Calculated properties

1. CrNbN$_2$ (No. 187), AFM, alternating (10$\bar{1}$0) planes: DFT-PBEsol crystallographic density D$_x$ 7.643 g cm⁻³, mean nearest-neighbor separation 2.092 Å
2. Ge$_2$Si$_3$C$_5$ (No. 156): DFT-PBE crystallographic density D$_x$ 4.271 g cm⁻³, mean nearest-neighbor separation 1.922 Å, unit cell dimension a 3.167 Å, lattice constant c 12.96 Å, average nearest-neighbor distance at the 4-coordinate Ge site 1.969 Å
3. Tl-1201 (Sr$_2$CuTlO$_5$) (No. 123): DFT-PBE crystallographic density D$_x$ 6.807 g cm⁻³, mean nearest-neighbor separation 2.187 Å, unit cell dimension a 3.752 Å, lattice constant c 9.065 Å, average nearest-neighbor distance at the 9-coordinate Sr site 2.687 Å
4. Fe$_2$CoCu (No. 47): DFT-PBEsol crystallographic density D$_x$ 8.863 g cm⁻³, mean nearest-neighbor separation 2.438 Å, unit cell dimension a 2.487 Å, b 3.555 Å, lattice constant c 4.963 Å, average nearest-neighbor distance at the 12-coordinate Cu site 2.508 Å